compound	symmetry	case	functional	result
MgPt2Sn2 intermetallic	P-3m1	-	r2SCAN+rVV10	E_f -0.61 eV per atom
mercury beryllium telluride HgBeTe2	I-42d	-	HSEsol, of the electrons alone, at long wavelengths	birefringence 0.126; refractive index (RI) 2.974
MgZnS2	Pna21	temperature: 900, bands: hse06, carriers: holes, doping: 19	derived from AMSET without the carriers' screening of phonons (r2SCAN's bands fitted to HSE06's, with spin-orbit coupling), and from the phonons' Boltzmann equation (r2SCAN+rVV10)	figure of merit zT at 900 K and optimal hole doping, with κ_l scaled from its 300 K value 0.181
chalcopyrite-type NaPN2	-	-	Boltzmann equation in r2SCAN	coherence fraction κ_C/(κ_P + κ_C) at 300 K from r2SCAN BTE calculations 2.07 %; ratio of maximum to minimum directional lattice thermal conductivity at 300 K from the Boltzmann transport equation with the r2SCAN functional 1.09; smallest principal value of the lattice thermal conductivity tensor at 300 K from the Boltzmann transport equation with r²SCAN 16.66 W m⁻¹ K⁻¹; average phonon linewidth-to-frequency ratio at 300 K from the Boltzmann transport equation with r2SCAN 1.30 %; Tr(κ_L)/3 at 300 K from DFT (r2SCAN) and the Boltzmann transport equation 17.67 W m⁻¹ K⁻¹; r²SCAN κ_l,avg at T = 300 K and grain size d = 20 nm 6.44 W m⁻¹ K⁻¹